Simulation summary

- Sc₄PTe₃ (space group Cmmm): r²SCAN maximum ρλ over the transport axes 42.9 ×10⁻¹⁶ Ω m²